Simulation summary

formula  space group  system  theory  remark  result
hexagonal ZrRuSi  P-62m, No. 189  after r2SCAN structural relaxation  r2SCAN + spin-orbit coupling + Boltzmann transport with a constant mean free path  the same calculation in r2SCAN missed its lab check; so anisotropic that a polycrystal's value can lie far from the mean  Hall carrier density at 295 K from the absolute value of the average Hall coefficient 1.96 ×10²² cm⁻³; Hall-effect mobility at 295 K per nm of carrier mean free path 2.09 cm²/(V s)
gas-phase EI fragmentation SiF2ClI + e⁻ → [SiF2I]⁺ + Cl + 2e⁻  -  -  CCSD(T)//ωB97X-D3(BJ)  not checked against measurements  thermochemical threshold at 0 K 12.86 eV
corundum (Al2O3)  -  nickel on the aluminum site, orientation-averaged, defect charge -1, spin moment 2 μB, concentration 1·10²⁰ cm⁻³, neglecting scattering by free electrons and holes  HSE06 (partly with r2SCAN force constants) + T-matrix and Boltzmann transport  the same calculation in r2SCAN missed its lab check on dopants that give free carriers; leaves out scattering by the defect's spin or reorientation  lattice thermal conductivity κL at 300 K in the mass-only approximation for defect scattering 34.2 W m-1 K-1
amorphous In-Ga-Zn-O (In:Ga:Zn = 1:1:4)  -  O vacancy (charge +1; the missing O was bonded to 1 Ga and 2 Zn; nearest metals Ga at 1.7 Å, Zn at 1.9 Å, Zn at 2.8 Å, Ga at 3.3 Å and Zn at 3.4 Å)  hybrid DFT (HSE06)  not checked against measurements; a learned potential made the glass  Eq − ½(E_(q−1) + E_(q+1)) (> 0: charge state q never stable) 1.57 eV
Ti(NH2)(HI)I3(a) → Ti(NH2)I3(a) + HI(a), TiN(100), N/Ti termination  -  -  harmonic transition-state theory on RPBE//rev-vdW-DF2  a pose with a barely broken bond is lower; the path may rise further; only an estimate, as no saddle converged  log10 kf(200 °C) in s⁻¹ 12.3; log10 kf(300 °C) in s⁻¹ 12.3; log10 kf(400 °C) in s⁻¹ 12.3
TS1 for H3PO4-assisted Si–N hydrolysis of Si(OH)3-NHSiH3 (Si3N4 cluster model) in water  -  3 further explicit waters, etchant at 1 mol/L, associative path; at this point: Si-O forms  ωB97M-V/SMD//B3LYP-D4  -  Wiberg bond index of the Si–N bond to the leaving group 0.50; q_IAO(central Si) 1.87 e; IAO-derived partial atomic charge on the N being displaced -0.95 e; Wiberg bond index of the forming Si–O bond 0.22
CH3CH2CH2CH* → CH3CH2CH2C* + H* on the Si-terminated NbSi2(10-12) surface  -  -  RPBE//rev-vdW-DF2  -  transition-state energy relative to the adsorbed reactant 0.63 eV
α-quartz SiO2  P3221, No. 154  silver on the silicon site, charge -2, spin 1/2, about C2 symmetry, nucleus: Ag with 4 O at 1.98 to 2.19 Å, part of the defect and with the most spin  DD-PBE0 on HSE06 geometries  transition-metal guests' couplings missed their lab check; the orbital term is left out, and may be large  a_iso(¹⁰⁷Ag) -9.82 MHz; b(¹⁰⁷Ag) (A∥ = a + 2b) -43.9 MHz
cubic PdAl  P213, No. 198  vacancy-mediated Pd self-diffusion jump, jump vector (0.2, -0.3, 0.5) in fractional coordinates, jump length 3 Å  DFT (r2SCAN)  not checked against measurements  forward hop barrier 1.99 eV
wurtzite GaN with 16.7% Zn and 16.7% Hf on the cation sublattice  -  (0001) layer biaxially strained by +2%, one Ga32Zn8Hf8N48 quasirandom cell, no configurational averaging  r2SCAN+rVV10  not checked against measurements  piezoelectric coupling coefficient kt^2 13.9 %
Si(111):H, one H on each top Si atom, after substituting F for 2.6 H per nm²  -  removal of one surface atom as SiF2(g), surface area of 1.15 nm² per cell  r2SCAN+rVV10  not checked against measurements; an upper bound  ΔE_removal at the most favorable site found, with any ligands drawn from the surface 5.90 eV
ligand redistribution Rh(CH2CHCH2)3(g) + Al(CH3)2Cl(g) → Rh(CH2CHCH2)2Cl(g) + Al(CH2CHCH2)(CH3)2(g)  -  -  ωB97M-V//ωB97X-D3(BJ)  -  Eckart transmission coefficient for the highest-energy transition state at 100 °C 1; Eckart transmission coefficient for the highest-energy transition state at 200 °C 1; Eckart transmission coefficient for the highest-energy transition state at 300 °C 1; Eckart transmission coefficient for the highest-energy transition state at 400 °C 1
the gas-phase reaction SeCl(OEt) → SeCl + OEt  -  -  PBE0-D3(BJ)  -  Se-O bond distance to the departing ligand in the reactant complex 1.761 Å; total Wiberg-Mayer bond index to the leaving ligand 0.93; inverse compliance constant of the breaking bond 379 N/m; net charge on the dissociating ligand in the undissociated reactant from Bader analysis -0.44 e; electronic bond dissociation energy without fragment relaxation 255 kJ mol⁻¹
gallium-doped tetragonal Hf0.5Zr0.5O2 (space group P42/nmc) with Ga on 12.5% of its cation sites and compensating vacancies on 3.12% of its O sites  -  coherent with the (001) plane of the polar phase at -2% biaxial strain, in its own most stable orientation, one SQS supercell (Hf14Zr14Ga4O62)  DFT (r2SCAN)  not checked against measurements; the tetragonal cell is distorted, and is tetragonal only on average  smallest pseudocubic lattice constant 4.926 Å; middle pseudocubic lattice parameter 5.126 Å; longest edge of the pseudocubic cell 5.166 Å
clean (0001) facet of Ru  -  dicarbonyl(cyclopentadienyl)(ethyl)ruthenium adsorbed on a full inhibitor layer of (dimethylamino)trimethylsilane (bound by SiMe3(NMe2) → SiC5H14N* + ½ H2; 1.9 per nm²), A = 1.57 nm² per cell  transition-state theory on r2SCAN+rVV10  not checked against measurements; with estimated vibrations  log10 of the molecular desorption rate constant in s⁻¹ at 150 °C 12.4
gaseous NbOF2  -  name: difluorooxoniobium  ωB97M-V without VV10//ωB97X-D3(BJ)  -  molecular dipole moment 1.69 D